Computed values

crystal & system & method & remark & result \\
\hline
OH- and H-passivated Si(100)-2×1 with one of each per dimer, lined up on opposite sides of the dimer row & reaction O-H* + O-InMe2* → (O)2InMe* + CH4 (later ligand exchange; following O-H* + InMe3 → O-InMe2* + CH4; the grafted In is bonded to one O and one OH of the surface), 1.18 nm² cell & transition-state theory on HSE06-D3(BJ)//r2SCAN+rVV10 with a CCSD(T) cluster correction & r2SCAN+rVV10 missed its lab check on barriers & lg(k/s⁻¹) for passage through the transition state at 100 °C -3.5; lg(k/s⁻¹) for passage through the transition state at 200 °C -0.1; lg(k/s⁻¹) for passage through the transition state at 300 °C 2.1; lg(k/s⁻¹) for passage through the transition state at 400 °C 3.7 \\
reaction Ni(tmeda)Cl2* → Ni(tmeda)Cl* + Cl* on Ni/Si-terminated NiSi(111) precovered with 5.2 Cl per nm² & 1.54 nm² cell, tmeda: tetramethylethylenediamine & RPBE//rev-vdW-DF2 & the layer rearranges into a higher form than its reference, and a lower one may exist; the search may have missed a lower arrangement of the layer; may be bound too weakly, as this method favours another spin; the reactant is unbound in this method, so this means little & Ea from the adsorbed reactant 0.17 eV \\
the aqueous cleavage of the Si-N bond of SiF2-NH in the ring SiF2NH(SiH2NH) (a cluster model of silicon nitride) by H3PO4 & 3 further explicit waters, etchant at 1 mol/L, associative path & PBE0-D3(BJ)/SMD//B3LYP-D4 & this method missed its lab check & free energy of the fourth transition state (forming the Si–O bond) with respect to the isolated reactants at 25 °C -18.7 kJ mol⁻¹; Gibbs free energy change from the separated reactants to the fourth intermediate (an adduct) at 25 °C -93.5 kJ mol⁻¹; relative Gibbs energy of transition state 5 (Si–N scission, 25 °C, separated reactants = 0) -78.6 kJ mol⁻¹; ΔG of the product complex vs. separated reactants (25 °C) -94.5 kJ mol⁻¹ \\
amorphous Ga-Zn-O with Ga:Zn = 2:1 & O atom (bonded to 2 Ga and 1 Zn; 2.89 Å from the defect) at an O vacancy holding two H (charge 0; as two H on metals; the missing O was bonded to 2 Ga and 1 Zn; nearest metals Ga at 1.7 Å, Zn at 1.8 Å, Ga at 2.1 Å, Ga at 3.0 Å and Ga at 3.3 Å) & LAK on r2SCAN geometries & such values missed their lab check; a learned potential made the glass & ¹⁷O quadrupolar coupling constant C_Q 4.45 MHz \\